| Compound | Theory | Result |
|---|---|---|
| Cl ligand detachment on Al-terminated NiAl(100) (Al(CH3CH(CH2)CH3)Cl → Al(CH3CH(CH2)CH3) + Cl, all species adsorbed) | rev-vdW-DF2 | aluminum-chlorine distance in the activated complex (bond being broken) 2.96 Å; modulus of the imaginary harmonic frequency of the transition structure on a rigid slab 83 1/cm; ΔZPE‡ (forward) -0.01 eV |
| Al(CH3)2ClI(ads) → Al(CH3)2I(ads) + Cl(ads) on Al/Cu-terminated η2-CuAl(001) in the b < c < a axis setting | rev-vdW-DF2 | aluminum-chlorine distance in the activated complex (bond being broken) 2.81 Å; modulus of the imaginary harmonic frequency of the transition structure on a rigid slab 115 1/cm; q_Bader(ads) at the TS -0.96 e; ΔZPE‡ (forward) -0.02 eV |
| Al(CH3)ClI* → Al(CH3)I* + Cl* on Al/Cu-terminated θ-CuAl2(101) | rev-vdW-DF2 | aluminum-chlorine distance in the activated complex (bond being broken) 3.04 Å; modulus of the imaginary harmonic frequency of the transition structure on a rigid slab 74 1/cm; q_Bader(ads) at the TS -0.34 e; ΔZPE‡ (forward) -0.01 eV |
| the reaction Al(N(CH3)2)Cl2* → Al(N(CH3)2)Cl* + Cl* on Al/Ru-terminated RuAl(110) | rev-vdW-DF2 | aluminum-chlorine distance in the activated complex (bond being broken) 2.34 Å; modulus of the imaginary harmonic frequency of the transition structure on a rigid slab 29 1/cm; q_Bader(ads) at the TS -0.04 e; ΔZPE‡ (forward) 0.10 eV |